Computed values

With r2SCAN+rVV10, we obtain for orthorhombic SrGeOS₂ [P2₁2₁2₁] a volume of 23 Å3/atom. With r2SCAN+rVV10, we obtain for triclinic Mg₂TlBr₆ [P1̄] a volume of 29 Å3/atom. With r2SCAN+rVV10, we obtain for half-Heusler BiPdLu a volume of 24 Å3/atom. With DFT-PBE, we obtain for cubic CdPdTb₂ [Fm3̄m] a volume of 24 Å3/atom.